DFT results

With HSE06, we obtain for ordered Mg0.2Hg0.2Zn0.6Se (space group #160) (at the lattice parameters of MgHgZn3S5) a mean NN distance of 2.385 Å and an average distance from the Se site to its 4 nearest neighbors of 2.417 Å.
With rVV10, we obtain for Cl3F (space group #36) (remark: without LO-TO splitting) a maximum zone-center phonon frequency (no LO-TO splitting) of 498 cm^-1.
With HSE06, we obtain for ZrAl2Si2 (space group #164) (remark: doubtful: it includes the strain energy of another functional's geometry) a ΔE_f of -0.25 eV/atom.
With PBEsol, we obtain for CdZn3Se3Te (space group R3m) an electron effective mass of 0.08 m₀.
With PET-OMat-S+D3(BJ) (machine-learned potential), we obtain for ZrTeSe4 (space group #12) a V/N of 25.9 Å³/atom.
Calculations on CdSnSb2 (space group I-42d) with HSE06 yield a theoretical band gap of 0.19 eV.
With rVV10, we obtain for ordered PtTe0.25S0.75Se (space group #8) a V/N of 21.5 Å³/atom.
With HSE06, we obtain for ordered Ba3Si0.5Ge0.5O (space group #44) (at a pressure of 2 GPa) a theoretical smallest direct gap of 0.273 eV.
Calculations on ZrTa2GaC2 (space group P63mc) with PBEsol yield a B_0 of 205 GPa.
With HSE06, we obtain for LaCoAs (space group I41md) (on the lattice of LaRhAs) a largest on-site spin moment of 1.726 μB.
Calculations on Sr2AuZn (space group #160) with LDA yield a V/N of 32.1 Å³/atom.
With r²SCAN, we obtain for ordered ScTlS0.5Se1.5 (space group #156) (remark: doubtful) an electron effective mass of 0.45 m₀.
With PBEsol, we obtain for AlN (space group Fm-3m) (-1% biaxial strain in the (111) plane) an elastic strain energy of 3.891 meV atom⁻¹ and a direction-averaged in-plane stress σ_ip (positive for tension) of -7.540 GPa.
With r²SCAN, we obtain for GeCl4 (space group #121) (remark: doubtful: it includes the strain energy of another functional's geometry) a ΔE_f of -1.10 eV/atom.
Calculations on Sr2IrCd (space group #8) ((001) biaxial strain, ε = +2.25%) with PBEsol yield a maximum first-shell Ir–neighbour separation r_max of 2.707 Å and a (001) out-of-plane strain of -3.166 %.
Calculations on ScPtC2 (space group #129) with OFR2 yield a DOS near E_F (about ±0.2 eV) of 0.278 states/eV per atom.
Calculations on TiIn4N5 (space group #119) with LDA yield a DOS near E_F (about ±0.2 eV) of 0.275 states/eV per atom.
Calculations on ordered Hf0.5Zr0.5B2 (space group #47) with r2SCAN+SOC yield a V/N of 10.1 Å³/atom.
Calculations on ordered Mg0.5Cd0.5PtIn (space group #115) with PET-OMAD-S (machine-learned potential) yield a V/N of 21.1 Å³/atom.
Calculations on ordered YIn1.5Ga1.5P4 (space group #156) with mTASK yield a theoretical band gap of 1.45 eV.
With PBEsol on HSE06 bands + spin-orbit coupling, we obtain for zinc-blende BeSe a mean mobility of electrons over crystal directions at room temperature of 479.5 cm²/(V s), a mean μ_e in the strained plane at room temperature of 479.5 cm²/(V s), a μ_n (300 K, normal to strain plane) of 479.5 cm²/(V s), a directionally averaged hole mobility at room temperature of 236.7 cm²/(V s), a hole mobility at room temperature averaged over directions in the strained plane of 236.7 cm²/(V s) and a mobility of holes along the normal to the strained plane at room temperature of 236.7 cm²/(V s).
With r²SCAN, we obtain for Fe6ZnGe (space group #123) ((001) biaxial strain, ε = +1.6%) a V/N of 12.1 Å³/atom.
With PBEsol, we obtain for LiPbNO (space group #160) a ΔE_f of -0.45 eV/atom.
With r2SCAN+D3(BJ), we obtain for ordered As2Se1.5Te1.5 (space group #8) a V/N of 25.8 Å³/atom.